DFT results

1. SrMgSnZrO6 (I-4): rigid-ion Morse (force field) (remark: doubtful: the cell and its end members may not have kept one structure) energy of mixing from Sr2SnZrO6 and Mg2SnZrO6 in the I4/m structure -0.170 meV/atom